Simulation summary

non-crystalline InGaZnO4, Ga atom (bonded to 5 O; 2.60 Å from the defect) at interstitial H (charge -1; as a hydroxyl; nearest metals Ga at 2.4 Å, Ga at 2.6 Å, Zn at 2.9 Å, In at 2.9 Å and Zn at 3.0 Å) by LAK on r2SCAN geometries (remark: such values missed their lab check; a learned potential made the glass; it may ionize in a larger cell; metals trap two of the electrons, and in HSE06 such forms are almost never as stable as charge +1; includes a lasting rearrangement of the glass) -> ⁷¹Ga QCC (C_Q) -19.9 MHz